DFT results

P on the Al sublattice at the Σ7 (321)[-111] symmetric tilt GB of CsCl-ordered RuAl, replacing aluminum 2.9 Å from the grain-boundary plane, one solute atom for every 1.00 nm² by DFT (r2SCAN) (remark: not checked against measurements) => segregation energy from a substitutional site in bulk RuAl (negative if bound) 0.04 eV